TiRu2Si, (110) film, about 15 Å thick, with Sn for the outermost Si by HSE06 -> E_vac − E_F 4.27 eV
BaO3 (Aea2), (010) surface, 7.1 Å film by PBEsol -> EA 1.86 eV
AlAu2Pd3 (Cmmm), zinc atom occupying a palladium lattice site (ZnPd) (13-fold site), doped with 16.7% zinc by HSE06 -> density of states N(E) averaged over approximately E_F ± 0.4 eV 0.235 states/eV per atom
TbRbS2 (R-3m), cesium atom occupying a rubidium lattice site (CsRb), substitution level 1/7 by PBEsol -> theoretical width of the largest electronic gap close to E_F 0.915 eV, theoretical occupied-unoccupied gap 0.201 eV
TaHfC2(100) slab (P4/nmm), 9.6-Å-thick slab by r2SCAN -> density of states N(E) averaged over approximately E_F ± 0.2 eV 0.340 states/eV per atom
AgBiSTe (P4/nmm), (100) surface, 4.7 Å film by HSE06 -> EA 4.22 eV
NiSi2 (Fm-3m), molybdenum atom occupying a nickel lattice site (MoNi), substitution level 1/16 by r²SCAN+rVV10 -> energy of substitution 1.47 eV
hexagonal delafossite CuScO2, tungsten atom occupying a scandium lattice site (WSc), substitution level 1/8 by HSE06 -> theoretical width of the largest electronic gap close to E_F 1.965 eV, theoretical occupied-unoccupied gap 1.965 eV, net spin magnetization integrated over the cell 3 μ_B, max. atomic spin moment m_s 2.254 μ_B [experiment: undoped CuScO2 (phase not stated): band gap = 3.5 eV]
Rh3Co3Mn2Ti8 (I4/mmm) by PBEsol -> mass density 7.609 g/cc, mean nearest-neighbour distance 2.566 Å, a 4.229 Å, c-axis lattice parameter 23.88 Å, avg. distance from Rh to its 14 NNs 2.770 Å, avg. distance from Co to its 14 NNs 2.770 Å
SnFeOsZr (P-43m) by HSE06 -> theoretical band gap 1.18 eV
Ru8SeCl19Br4 (Amm2) by mBEEF -> density of states N(E) averaged over approximately E_F ± 0.4 eV 0.659 states/eV per atom
ordered Hf0.75Zr0.25S1.75Te0.25 (P3m1), yttrium atom occupying a zirconium lattice site (YZr), substitution level 1/4 by HSE06+D3(BJ) -> density of states N(E) averaged over approximately E_F ± 0.4 eV 0.067 states/eV per atom
Al5Mn2 (R-3m), vanadium atom occupying a manganese lattice site, substitution level 1/8 by PBEsol -> a 4.194 Å, c-axis lattice parameter 18.68 Å, doped-site bond distance d_avg, averaged over the 11 nearest neighbours 2.647 Å, relative change in volume per atom 1.472 %
Bi2ScBa3O9 (P-3m1), neutral scandium-on-barium antisite defect (ScBa) (site 2 of 2), 30-atom supercell by r2SCAN -> avg. 1NN radial relaxation around the defect (+ outward, − inward) -0.062 Å, maximum change in position of a host atom 0.356 Å
Nb5B2As (Fmmm), neutral hydrogen in an interstitial position (H_i), 32-atom supercell by r2SCAN -> density of states N(E) averaged over approximately E_F ± 0.4 eV 0.296 states/eV per atom
ordered Mg1.5Zn1.5PdAu2 (Imm2) by AM05 (remark: doubtful: it includes the strain energy of another functional's geometry) -> E_f -0.48 eV per atom
GaBAs2 (P3m1), selenium atom occupying an arsenic lattice site (SeAs) (site 3 of 6), substitution level 1/24 by HSE06 -> theoretical occupied-unoccupied gap 0.000 eV
TiHf2SSe5 (Cm), bromine atom occupying a selenium lattice site (BrSe) (site 5 of 5), substitution level 1/15 by SCAN+rVV10 (remark: doubtful: it includes the strain energy of another functional's geometry) -> energy of substitution -0.48 eV
InWO4 (P21/c) by PET-OMAD-S (machine-learned potential) -> volume per atom 12.1 A^3/atom
GaNi3Mn(010) slab (C2/c), 12.9-Å-thick slab by PET-OMat-S (machine-learned potential) -> E_surf 2.25 J/m^2
CoLaBN(100) slab (P4/nmm), 16.6-Å-thick slab by HSEsol+SOC -> E_vac − E_F 2.84 eV
Ti2Pt2GeSi (R3m) by rSCAN (remark: doubtful: it includes the strain energy of another functional's geometry) -> E_f -0.99 eV per atom
1T-ZrTe2, rhenium atom occupying a zirconium lattice site (ReZr), substitution level 1/9 by rVV10 (remark: doubtful) -> net spin magnetization integrated over the cell 1.403 μ_B
ordered InP0.2As0.8(100) slab (Imm2), 8.6-Å-thick slab by HSE06 -> mean nearest-neighbour distance 2.586 Å, separation of the film's two opposite outermost atomic planes 7.029 Å, min. internuclear distance 2.520 Å